Calculated properties

Within r2SCAN, F at the coincidence interface of Mo(001) with TiN(001) (one solute atom per 0.79 nm², matched at 8:9 surface cells, rotated by 45°, TiN strained by -0.7% and -0.7%) (remark: this method missed its lab check; an idealized interface, with no sites tried inside the TiN) is found to have a Δ(2γ_int) per solute atom in the Rice-Wang model, solute on the TiN fracture surface (negative = embrittling) of -1.75 eV and a solute-induced change in the work of separation per unit area, with the solute left on the TiN fracture surface of -0.35 J m⁻². Within PBE0-D3(BJ)//ωB97X-D3(BJ), the bimolecular gas-phase abstraction step SiCl3 + RhCl(CO)2 → SiCl4 + Rh(CO)2 (remark: the same calculation in ωB97M-V missed its lab check on transition metals' reaction enthalpies) is found to have a reaction enthalpy ΔH_r (298 K) of -83.3 kJ mol⁻¹. A silicon–copper defect pair (Si_Hf–Cu_i) in monoclinic HfO2 (P21/c, no. 14) (most favourable atomic arrangement for each defect charge) was studied in HSE06 (remark: not checked against measurements), where its defect relaxation volume in charge state +1 at E_F = E_VBM equals -1.1 Å³, its ΔV_rel (q = +1, E_F = E_C) equals -1.0 Å³, its strain derivative of the defect formation energy, dE_f/dε, for biaxial tension in the (001) plane, q = +1, E_F at the VBM equals 184 meV/% and its ∂E_form/∂ε for [100] uniaxial loading with free lateral relaxation, tensile strain positive, charge +1, Fermi energy at the VBM equals 88 meV/%. A Zn atom (bonded to 4 O; 2.98 Å from the defect) at an O vacancy (charge 0; the missing O was bonded to 1 In and 1 Ga; nearest metals Ga at 1.6 Å, In at 1.7 Å, Ga at 2.8 Å, Zn at 3.0 Å and Ga at 3.7 Å) in amorphous In-Ga-Zn-O (In:Ga:Zn = 1:4:1) was studied in HSE06 on r2SCAN geometries (remark: such values missed their lab check; a learned potential made the glass), where its nuclear quadrupole coupling constant C_Q of ⁶⁷Zn equals 14.6 MHz.